FeIr in Pnma by r2SCAN -> sizes of spin moments (with spin-orbit coupling, Fe) 2.99 μB
Tl2MnCl2F2 in I4/mmm by r²SCAN+U+rVV10 -> sizes of spin moments (with spin-orbit coupling, Mn) 4.29 μB
Rb<sub>2</sub>KPuO<sub>5</sub> in Immm by r²SCAN+U -> sizes of spin moments (with spin-orbit coupling, Pu) 1.07 μB
Ga2TiI8 in C2/m, #12 by r²SCAN+U+rVV10 -> sizes of spin moments (with spin-orbit coupling, Ti) 1.66 μB
RbSrPu<sub>2</sub>I<sub>8</sub> in P2/m by r²SCAN+U -> sizes of spin moments (with spin-orbit coupling, Pu) 5.17 μB, net spin moment (with spin-orbit coupling) 10.74 μB per formula unit
Sr<sub>4</sub>Cu<sub>2</sub>WMoO<sub>12</sub> in P4/m by r2SCAN -> sizes of spin moments (with spin-orbit coupling, Cu) 0.67 μB
Y6NpO12 in R-3 by r2SCAN -> sizes of spin moments (with spin-orbit coupling, Np) 0.94 μB, net spin moment (with spin-orbit coupling) 0.94 μB per formula unit
Fr<sub>2</sub>NaAmCl<sub>6</sub> in Fm-3m by r²SCAN+rVV10 -> sizes of spin moments (with spin-orbit coupling, Am) 5.52 μB, net spin moment (with spin-orbit coupling) 5.83 μB per formula unit
Pb3Cu3(PO4)4 in C2/c by r2SCAN -> sizes of spin moments (with spin-orbit coupling, Cu) 0.70 μB, net spin moment (with spin-orbit coupling) 1.00 μB per formula unit
CsTl<sub>2</sub>CuBr<sub>5</sub> in I4/mcm by r²SCAN+rVV10 -> sizes of spin moments (with spin-orbit coupling, Cu) 0.35 μB
FeZrTe<sub>2</sub> in Pmna by r²SCAN+rVV10 -> sizes of spin moments (with spin-orbit coupling, Fe) 2.72 μB, sizes of spin moments (with spin-orbit coupling, Zr) 0.30 μB
Ag<sub>2</sub>NpO<sub>2</sub>(PO<sub>4</sub>)<sub>2</sub> in C2/m by r2SCAN -> sizes of spin moments (with spin-orbit coupling, Ag) 0.48 μB, sizes of spin moments (with spin-orbit coupling, Np) 0.73 μB, net spin moment (with spin-orbit coupling) 1.06 μB per formula unit